Simulation summary

[r2SCAN] Zr₃Cu₈ (Pnma): average QTAIM charge of Zr = 1.50 e, average QTAIM charge of Cu = -0.56 e
[r2SCAN+U shifted to the HSE06 gap] Fe₂ScO₂(BO₃) (Pbam): RI (long-wavelength limit) = 1.95, electronic part of the relative permittivity (εel) = 3.80, 589 nm refractive index = 1.99, birefringence Δn at long wavelengths = 0.049, birefringence Δn at 589 nm = 0.056, Vd = 29
[r2SCAN] TiRhPtGa (I4̄m2): Ga 4s orbital occupancy per atom = 1.2, gallium 4s band centre (filled states only, Fermi level at zero) = -7.85 eV, Ga 4p orbital occupancy per atom = 2.5, gallium 4p band centre (filled states only, Fermi level at zero) = -4.27 eV
[HSE06] Sr2GaO3Cl (P4/nmm): computed band gap Eg = 4.15 eV
[r2SCAN] CrNiAl₂ (P4/mmm): bulk modulus = 125 GPa
[r2SCAN] Ca2Ag (C2/m): Ag 4d orbital occupancy per atom = 9.9, silver 4d band centre (filled states only, Fermi level at zero) = -5.14 eV
[r2SCAN] Au₄InSn₃ (P2/c): formation energy from the elements = -0.12 eV per atom
[r2SCAN] BaSr₆Ca₅ (C2/m): volume per atom = 51.8 Å³ per atom
[r2SCAN] strontium tetraborate (SrB₄O₇) (Pmn2₁): me* = 1.50 mₑ
[r2SCAN] Rb₃OsBr₂F₆ (P3̄m1): VB1–VB2 splitting in the spin channel of the VBM = 0.00 eV
[r2SCAN+rVV10 shifted to the HSE06 gap] GeSeF (C2/m): RI (long-wavelength limit) = 2.20, electronic part of the relative permittivity (εel) = 4.82, 589 nm refractive index = 2.32, birefringence Δn at long wavelengths = 0.615, birefringence Δn at 589 nm = 0.721, photon energy at which the direct absorption coefficient reaches 1 μm⁻¹ = 3.00 eV
[r2SCAN] ErP (Fm-3m): bulk modulus = 95 GPa